Task: estimate the r2SCAN result for TaLaN$_{2}$O (Fmmm) ([010] axis strained uniaxially by -1%).
Answer: lattice parameter a 7.932 Å, b lattice parameter 7.952 Å, unit cell dimension c 8.295 Å, density ρ 9.239 g cm⁻³, average distance from each atom to its closest neighbor 2.147 Å and minimum first-shell coordination distance d$_{min}$ of Ta 2.044 Å

Q: What does PBE give for Ga$_{8}$CoLu$_{2}$ (P4/mmm)?
A: The lattice parameter a is 4.202 Å and the unit cell dimension c is 11.01 Å.
When Ga8CoLu2 (P4/mmm) is measured, a = 4.178, c = 10.87 Å (Ho2CoGa8 type).

Q: What does PBEsol give for GaScYN$_{3}$ (Imm2) ((001) in-plane biaxial strain of +1.5%)?
A: The lattice parameter a is 3.244 Å, the b lattice parameter is 4.733 Å, the unit cell dimension c is 9.419 Å, the density ρ is 5.641 g cm⁻³, the average distance from each atom to its closest neighbor is 2.206 Å and the minimum first-shell coordination distance d$_{min}$ of Y is 2.310 Å.

Task: estimate the PBEsol result for w-BN (P63mc) (+3% biaxial strain in the (0001) plane).
Answer: lattice parameter a 2.618 Å, unit cell dimension c 4.191 Å, density ρ 3.312 g cm⁻³, average distance from each atom to its closest neighbor 1.572 Å, minimum first-shell coordination distance d$_{min}$ of N 1.572 Å and longest N–neighbour distance in the first coordination sphere 1.600 Å
In the lab, unstrained BN (wurtzite, P63mc) shows a = 2.55 Å (300 K) and a density of 3.48 g/cm³ (300 K).